Calculated properties

Calculations on ordered Co5Si0.5Ge0.5 (C2/m) with PBEsol+SOC yield an electronic density of states near the Fermi level (within about 0.4 eV) of 1.326 states/eV per atom, a maximum site-projected spin moment of 1.387 μ_B and a magnitude of the largest atomic orbital magnetic moment of 0.061 μ_B.